DFT-PBEsol run on Co6BSiGe (P-6) finished: ΔH_mix relative to Co6BSi2 (P-62m) and Co6BGe2 (P-62m) = 1.918 meV/atom